When gaseous NbF4(OtBu) (name: (tert-butoxo)tetrafluoroniobium) is calculated with ωB97M-V//ωB97X-D3(BJ), the Nb 4d component of the MO hosting the attached electron after geometry relaxation of the anion is 70 %, the F 2p component of the MO hosting the attached electron after geometry relaxation of the anion is 14 %, the O 2p component of the MO hosting the attached electron after geometry relaxation of the anion is 5 %, the residual weight of the relaxed anion's extra-electron orbital after projecting out the occupied free-atom shells is 10 % and the √⟨r²⟩ of the excess-electron orbital at the anion's equilibrium structure is 1.4 angstrom.

When gaseous NbCl5(NHMe2) (name: pentachloro(dimethylamine)niobium) is calculated with ωB97M-V//ωB97X-D3(BJ), the Nb 4d component of the MO hosting the attached electron after geometry relaxation of the anion is 69 %, the Cl 3p component of the MO hosting the attached electron after geometry relaxation of the anion is 25 %, the residual weight of the relaxed anion's extra-electron orbital after projecting out the occupied free-atom shells is 6 % and the √⟨r²⟩ of the excess-electron orbital at the anion's equilibrium structure is 1.6 angstrom.